At the rev-vdW-DF2 level, the band of the rock of NH2 bonded to Si (mixed with the antisymmetric Si-N stretch of NH bonded to two Si; the 3rd highest in wavenumber of 3 such; one mode per cell) at the reacting site before the step N-H* + N-Hf(NH2)3* → (N)2Hf(NH2)2* + NH3 (earlier: HfCl4 binds at N-H and loses Cl as HCl, then NH3 replaces the grafted group's Cl with NH2, releasing HCl (three times)) on β-Si3N4(0001) with 6.0 NH2/nm² and 6.0 NH/nm² (1.5 nm² cell) (remark: such values missed their lab check in r2SCAN+rVV10; less sure, as it couples to atoms that were held) shows a vibrational frequency in the harmonic approximation of 866 cm⁻¹.
According to harmonic transition-state theory on r²SCAN+rVV10//rev-vdW-DF2, the reaction N2H4* → 2 NH2* on Mo(110) precovered with 1.1 C6H6 per nm² (1.75 nm² cell) (remark: the same calculation in rev-vdW-DF2 missed its lab check on clean surfaces' barriers; any barrier to entering the layer is left out) has a common logarithm of the reaction probability per surface collision from the gas phase at 300 °C, layer blocking not included of 0.0.
At the HSE06 level, the point defect Ni_i in 2H-AlN (charge +1, 1 unpaired electron) shows an on-site force constant of Ni along the softest direction of 8.2 eV/Å², an on-site force constant of Ni along the intermediate principal axis of 15.2 eV/Å² and an on-site force constant of Ni along the stiffest direction of 18.9 eV/Å².
According to BEEF-vdW + harmonic transition-state theory on rescaled rev-vdW-DF2 geometries and vibrations, outward migration of nitrogen at the Rh(211) stepped surface (the most weakly bound atom of an adsorbed layer of 5.6 N atoms/nm² (4 per cell), with the others left on the surface, from its most stable site up to 2.15 Å deep to that on the surface) (remark: not checked against measurements) has a log₁₀[k(200 °C)/s⁻¹] of 10.5, a log₁₀[k(300 °C)/s⁻¹] of 11.0 and a log₁₀[k(400 °C)/s⁻¹] of 11.3.
According to ωB97M-V//r²SCAN+rVV10 with a CCSD(T) cluster correction, the etch step (*O)3SiF + HF(g) + HF(g) → (*O)2SiF2 + *OH + HF(g) (HF breaking the Si-O back bond, with a second HF as the proton's relay) on amorphous SiO2 surface bearing 4.1 OH per square nanometre (at a site where one Si atom starts bonded to F at 1.59, O at 1.60, O at 1.62, O at 1.63 Å, 1.45 nm² cell) (remark: not checked against measurements; a better way to the gas may need less; one patch of a glass that a learned potential made; one site of one small amorphous model; the reference surface relaxed to a lower form; the surface is metastable, as it has a lower form) has a product desorption energy of 0.37 eV.
According to r2SCAN, an O atom (bonded to 3 In and 1 Zn; 3.12 Å from the defect) at an O vacancy (charge +2; the missing O was bonded to 3 In and 2 Zn; nearest metals In at 2.3 Å, Zn at 2.5 Å, In at 2.5 Å, Zn at 2.5 Å and In at 2.6 Å) in amorphous oxide with a metal composition of In:Ga:Zn = 4:1:1 (remark: such values missed their lab check; a learned potential made the glass; includes a lasting rearrangement of the glass) has an electric quadrupole coupling constant C_Q of the O-17 nucleus of 1.96 MHz and an EFG asymmetry parameter η of 0.78.
At the PBEsol level, diffusion of interstitial indium in zircon (ZrSiO4) (path: the lowest for long-range travel along one line, charge +3) (remark: a rival form or path lies close; not checked against measurements) shows a minimum eigenvalue of ΔP_ij = P_ij(saddle) − ⟨P_ij(ground state)⟩, averaged over orientations, P being the elastic dipole tensor (positive for expansion) of -18.2 eV, a middle eigenvalue of ΔP = P_saddle − ⟨P_ground state⟩, with ⟨ ⟩ the average over orientations (positive for lattice expansion) of 4.3 eV and a largest principal value of the saddle-point elastic dipole tensor relative to the orientationally averaged ground-state dipole tensor (positive for lattice expansion) of 6.1 eV.
At the HSE06 on r²SCAN geometries level, an O atom (bonded to 2 In and 2 Ga; 3.70 Å from the defect) at an O vacancy holding one H (charge +1; as H on metal; the missing O was bonded to 2 In and 1 Ga; nearest metals In at 2.0 Å, Ga at 2.0 Å, In at 2.1 Å, Ga at 3.2 Å and Zn at 3.6 Å) in amorphous oxide with a metal composition of In:Ga:Zn = 2:1:2 (remark: such values missed their lab check; a learned potential made the glass; includes a lasting rearrangement of the glass) shows an electric quadrupole coupling constant C_Q of the O-17 nucleus of 3.92 MHz.
According to r²SCAN+rVV10, a single Zn adatom on Mg(0001) (remark: this method missed its lab check on barriers) has a hopping barrier along the easiest diffusion direction of 0.047 eV and a barrier for replacement of a surface-layer atom by the adatom (exchange process) of 0.561 eV.
At the PBEsol on HSE06 geometries level, a Ge dangling bond (backed by two Si and one Ge) (charge 0; spin moment 1 μB; 1.4 Å into the Si0.25Ge0.75 from the interface; nearest its centre are Ge at 0.0 Å, Si at 2.4 Å and Si at 2.4 Å) in a stack of SiO2 on fully relaxed (001) Si0.25Ge0.75 (remark: atoms' shifts narrowly missed their lab check; one small model of the interface; the alloy is an ordered stand-in) shows a defect-induced initial-state Ge 2p core-level shift for one atom 0.0 Å from the defect center of 0.05 eV, an initial-state Si 2p core-level shift (CLS) in binding energy due to the defect for a single atom at 2.4 Å from its centre (lower in value of 2 inequivalent sites there) of -0.02 eV, an initial-state Si 2p BE shift due to the defect for the atom with the higher of 2 distinct values 2.4 Å from its center of 0.06 eV, a defect-induced initial-state Ge 2p core-level shift for one atom 2.4 Å from the defect center of 0.03 eV, a defect-induced initial-state O 1s core-level shift for one atom 3.1 Å from the defect center of -0.01 eV and a defect-induced initial-state O 1s core-level shift for one atom 3.2 Å from the defect center of 0.01 eV.
At the LAK on r²SCAN geometries level, a Ga atom (bonded to 4 O; 3.29 Å from the defect) at an O vacancy holding two H (charge +2; as one H on metal and a hydroxyl; the missing O was bonded to 1 Ga and 3 Zn; nearest metals Ga at 1.6 Å, Zn at 2.1 Å, Zn at 2.1 Å, Zn at 2.6 Å and In at 3.4 Å) in amorphous In-Ga-Zn oxide (In:Ga:Zn = 1:3:6) (remark: such values missed their lab check; a learned potential made the glass; the sign means little, as η is near 1) shows a ⁷¹Ga quadrupole coupling constant (C_Q) of -12.8 MHz.
At the PBEsol on r²SCAN+rVV10 geometries level, (001)-oriented polar orthorhombic Hf0.5Zr0.5O2 (space group Pca2_1) between short-circuited (110)-oriented molybdenum electrodes (8 cation planes thick, ordered alloy, bcc Mo strained to fit the film, abrupt single-domain model, polarization counted from cubic fluorite, with Mo in place of all the outermost cations and 1 O added for each outermost cation at its top interface, polarized toward the top interface) (remark: not checked against measurements) shows an electric field in the film perpendicular to the interfaces (positive in the polarisation direction) of 3.5 MV/cm.
According to harmonic transition-state theory on RPBE//rev-vdW-DF2, the surface reaction SiH(CH3)3_ads → SiH(CH3)2_ads + CH3_ads on Ru(0001) with an O precoverage of 9.8 × 10¹⁴ atoms/cm² (1.02 nm² cell) (remark: the barrier may be too high, as the path starts above the reactants' lowest state; the layer rearranges into a higher form than its reference, and a lower one may exist; DFT didn't follow the whole path; may be too fast, as any rise to the separated fragments isn't counted) has a log10 k_f(200 °C) in s⁻¹ of -11.0, a log10 k_f(300 °C) in s⁻¹ of -7.2 and a log10 k_f(400 °C) in s⁻¹ of -4.5.
At the PBEsol on r²SCAN geometries level, Nb on Si's site in TaSi2 [P6222] (remark: not checked against measurements) shows a Nb impurity formation energy, referenced to bulk Nb and bulk Si of 2.22 eV.
According to ωB97M-V/SMD//B3LYP-D4, Ti-O bond breaking by HF(aq) plus H3O⁺(aq) in TiO2 modeled as a Ti(OH)3-OTi(OH)3 cluster (3 further explicit waters, etchant at 1 mol/L, its parts already together, a path on which the metal first binds the new group) (remark: this method missed its lab check; includes the metal's uptake of water; the metal may hold too few waters; forms with a further bridge, which can be much lower, were left out) has a Gibbs free energy of association of the separated reactants into the reactant complex at 25 °C of -46.8 kJ mol⁻¹, a free energy of TS1 (Ti–F formation with H transfer) relative to the isolated reactants at 25 °C of -33.2 kJ mol⁻¹, a relative Gibbs energy ΔG of the intermediate (bond uncleaved, incoming non-water group bound to the metal, 25 °C, separated reactants as zero) of -88.8 kJ mol⁻¹ and a relative free energy of the product complex (PC) at 25 °C, with the sum of the isolated reactants set to zero of -51.4 kJ mol⁻¹.
At the ωB97X-D3(BJ) level, the ligand exchange Pt(acac)2 + SiCl4 → Pt(acac)Cl + SiCl3OC(CH3)(CHC(CH3)(O)) in the gas phase (acac: acetylacetonate) shows a Pt–O interatomic distance for the bond that reacts in the first reactant of 1.99 Å, a Mayer bond order (MBO) of the reactive Pt–O bond in the first reactant of 1.21, a q_Hirshfeld(Pt) in the first reactant of 0.34 e, a second reactant's reacting Si–Cl bond length of 2.02 Å, a Si–Cl Mayer bond order in the second reactant (reacting bond) of 1.25 and a Hirshfeld charge on Si in the second reactant of 0.34 e.